MnCo₂Sn (Fm-3m), substitutional Ge on the Co site, 1 in 16
functional: r2SCAN
ΔE_sub: 1.38 eV

HfMo₂CrN₄ (Pm), neutral Hf vacancy (site 2 of 2), 32-atom cell
functional: r2SCAN
density of electronic states g(E) within roughly 0.4 eV on either side of the Fermi level: 0.332 states/eV per atom
spin polarization near the Fermi level: 6.35 %
net μ_spin per cell: 0.152 μ_B
highest spin magnetic moment among all atomic sites: 2.467 μ_B

MoN (molybdenum mononitride) (P6₃/mmc), substitutional Lu on the Mo site (site 1 of 2), 1 in 16
functional: HSE06
density of electronic states g(E) within roughly 0.4 eV on either side of the Fermi level: 0.292 states/eV per atom

(10-11) La₂Pd₆Sn surface (P-3m1), 15.4 Å film
functional: r2SCAN
density of electronic states g(E) within roughly 0.2 eV on either side of the Fermi level: 0.541 states/eV per atom

BiInSb₂Te₆, substitutional Br on the Te site (next to 1 In and 2 Sb) in a sheet, 1 in 12
functional: r2SCAN
remark: doubtful
electron work function: 4.45 eV

TiBi₂ (Fddd)
functional: rev-vdW-DF2
density of electronic states g(E) within roughly 0.4 eV on either side of the Fermi level: 0.608 states/eV per atom

Cs₄SrCaMg₂Bi₄ (I-42m)
functional: MS1
remark: doubtful: it includes the strain energy of another functional's geometry
mixing energy relative to Cs₂SrMgBi₂ and Cs₂CaMgBi₂ in the P-4m2 structure: 0.751 meV per atom

Mn₂Pt₉Sn (P4/mmm), neutral Pt vacancy (site 2 of 4), 24-atom cell
functional: PBEsol
density of electronic states g(E) within roughly 0.4 eV on either side of the Fermi level: 0.714 states/eV per atom
spin polarization near the Fermi level: 29.85 %
net μ_spin per cell: 16.13 μ_B
highest spin magnetic moment among all atomic sites: 3.800 μ_B

YAl₃C₃ (P6₃/mmc), substitutional Sn on the Al site (3-fold site), 1 in 18
functional: PBEsol
ΔE_sub: 2.44 eV

SrSnS₂F (P4/nmm), neutral S-on-Sn antisite defect, 40-atom cell, from the pure elements
functional: HSE06
remark: doubtful: it includes the strain energy of another functional's geometry
E_f: 2.05 eV

Rb2FeI4 (P21), Te substituting for I (site 1 of 4), 1 in 16
functional: r2SCAN
net μ_spin per cell: 17 μ_B
highest spin magnetic moment among all atomic sites: 3.670 μ_B

PdCu₄In (F-43m), substitutional Sn on the In site, 1 in 4
functional: r²SCAN+SOC
density of electronic states g(E) within roughly 0.4 eV on either side of the Fermi level: 0.351 states/eV per atom

(001) Ta₃W₄ surface (I4/mmm), 11.3 Å film
functional: PBEsol
calculated energy band gap: 0.00 eV

Gd₂ZnO₄ (C2/m)
functional: SOGGA
highest spin magnetic moment among all atomic sites: 6.781 μ_B

Ir₃Ni₇ (C2/m), neutral Ni vacancy (site 2 of 4), 30-atom cell
functional: r2SCAN
average outward displacement of the defect's nearest neighbors: -0.029 Å
maximum atomic displacement in the host lattice: 0.048 Å

Ca2Sn2SeS3 (I4/mmm)
functional: PET-MAD-S 1.6+D3(BJ) (machine-learned potential)
incompressibility: 59 GPa